First-principles data

compound; space group; case; method; result
La₂CuIrAs₂O₂; P4̄m2; biaxial ε∥ = -3%, (001) plane; r2SCAN; "unit-cell edge length a 4.022 Å; unit-cell edge length c 8.830 Å; crystallographic density Dx 8.317 g/cm3; mean NN distance 2.401 Å; shortest bond length from Ir to its first coordination sphere 2.436 Å; maximum first-shell Ir–neighbour separation r_max 2.436 Å"
SrCa3Hf4Sb8; R-3m; at 4 GPa; r2SCAN; change in cell volume -5.853 %